BiSb3SeTe5 (Cm), neutral Sb vacancy (site 3 of 3), 30-atom cell, from the pure elements by optB88-vdW (remark: doubtful: it includes the strain energy of another functional's geometry) -> E<sub>form</sub> 1.43 eV